Calculated properties

| compound | symmetry | method | result |
|---|---|---|---|
| rhombohedral Sr2Au6Zn3 | R-3c, No. 167 | r2SCAN meta-GGA | unscreened plasma energy of the conduction electrons 4.40 eV; minimum unscreened plasma energy over polarizations 4.29 eV; localized surface plasmon resonance quality factor −ε_1/ε_2 at 633 nm 0.39; solar-weighted absorptance of an optically thick sample 32 %; VLT (10 nm film) 28 %; width of the hyperbolic region 0.00 eV |
| monoclinic Zr2PdZn2 | C2/m, No. 12 | r2SCAN meta-GGA | unscreened plasma energy of the conduction electrons 3.14 eV; minimum unscreened plasma energy over polarizations 2.84 eV; lowest plasmon energy 14.40 eV; localized surface plasmon resonance quality factor −ε_1/ε_2 at 633 nm 0.31; solar-weighted absorptance of an optically thick sample 38 %; VLT (10 nm film) 26 % |
| orthorhombic VNi6Zn5 | Cmmm, No. 65 | r2SCAN meta-GGA | unscreened plasma energy of the conduction electrons 3.51 eV; minimum unscreened plasma energy over polarizations 2.40 eV; lowest plasmon energy 14.30 eV; localized surface plasmon resonance quality factor −ε_1/ε_2 at 633 nm 0.22; solar-weighted absorptance of an optically thick sample 38 %; VLT (10 nm film) 18 % |
| monoclinic PtAuSe4 | C2/m, No. 12 | r2SCAN+rVV10 | unscreened plasma energy of the conduction electrons 4.87 eV; minimum unscreened plasma energy over polarizations 2.55 eV; lowest plasmon energy 20.85 eV; localized surface plasmon resonance quality factor −ε_1/ε_2 at 633 nm 0.33; solar-weighted absorptance of an optically thick sample 33 %; VLT (10 nm film) 21 % |